Calculated properties

* Cu2O in Pn-3m, interstitial H, net spin 0 μB at charge +1 and 1 μB at charge 0, in a metastable form at charge +1: DD-r2SCAN donor level (+/0) above Ev 0.43 eV, donor level (+/0) below Ec 1.71 eV
* MgZnSe2 in P-4m2, Sn on Se's site, an ordered alloy: r2SCAN+rVV10 with HSE06 band edges (remark: an unsure finite-size correction; the host's gap may be too narrow) transition level (3+/+) above Ev 0.84 eV, transition level (3+/+) below Ec 2.10 eV
* alpha-Bi2Te3, N interstitial: r2SCAN+rVV10 with HSE06 band edges (remark: a lower state may be missing; spin-orbit coupling matters here, and is left out; this method missed its lab check) acceptor level (0/−) above Ev 0.10 eV, acceptor level (0/−) below Ec 0.75 eV
* zincblende ZnS in F-43m, K replacing Zn: r2SCAN with HSE06 band edges + a polaron self-interaction correction (remark: may be too deep; a charge may not be stable; the host's gap may be too narrow; this method missed its lab check) acceptor level (0/−) above Ev 0.84 eV, acceptor level (0/−) below Ec 2.53 eV
* ZnMgO2 in Pmc21, Sn replacing Zn, an ordered alloy: hybrid DFT (HSE06) (remark: a charge may not be stable; the host's gap may be too narrow) double donor level (2+/+) above Ev 2.86 eV, double donor level (2+/+) below Ec 1.01 eV, donor level (+/0) above Ev 3.07 eV, donor level (+/0) below Ec 0.79 eV
* alpha-quartz SiO2 in P3221, Ge on Si's site next to Sn on Si's site, net spin 1 μB at charge -1 and 0 μB at charge -2: hybrid DFT (HSE06) (remark: the same atoms are lower as another defect) double acceptor level (−/2−) above Ev 6.46 eV, double acceptor level (−/2−) below Ec 1.37 eV
* Al7GaN8 in Cm, Br replacing N, an ordered alloy, on the 4b site with 3 Al + 1 Ga neighbours at a mean 1.90 Å: r2SCAN with HSE06 band edges (remark: the host's gap may be too narrow) double donor level (2+/+) above Ev 4.24 eV, double donor level (2+/+) below Ec 0.99 eV, donor level (+/0) above Ev 4.64 eV, donor level (+/0) below Ec 0.59 eV
* C in Fd-3m, Cd on C's site, net spin 3 μB at charge +1 and 2 μB at charge 0: DFT (r2SCAN) (remark: this method missed its lab check) donor level (+/0) above Ev 1.20 eV, donor level (+/0) below Ec 3.16 eV
* Si-I, substitutional C complexed with a Cl interstitial, net spin 1 μB at charge 0 and 0 μB at charge -1, in a metastable form at charge -1: HISS (remark: one charge would lose its carrier to a band; this method missed its lab check) acceptor level (0/−) above Ev 1.52 eV, acceptor level (0/−) below Ec -0.10 eV
* cubic BAs in F-43m, Bi on B's site, in its lowest form at each charge: DD-r2SCAN (remark: not checked against measurements) donor level (+/0) above Ev 1.06 eV, pressure derivative of the (+1/0) level position above the valence-band maximum -4 meV/GPa, pressure coefficient of the (+1/0) transition level relative to the conduction band, as depth below the CBM -3 meV/GPa
* polar orthorhombic ZrO2, Fe interstitial: G0W0@r2SCAN + r2SCAN relaxation energies (remark: a lower state may be missing; less sure for a partly filled d or f shell; the host's gap may be too narrow; not converged with the cell's size; not checked against measurements) triple donor level (3+/2+) above Ev 2.18 eV, double acceptor level (−/2−) above Ev 4.99 eV
* B3 AlSb, Re replacing Al: DD-RSH-CAM (remark: spin-orbit coupling matters here, and is left out; less sure for a partly filled d or f shell) donor level (+/0) above Ev 0.36 eV, donor level (+/0) below Ec 1.43 eV, acceptor level (0/−) above Ev 1.40 eV, acceptor level (0/−) below Ec 0.40 eV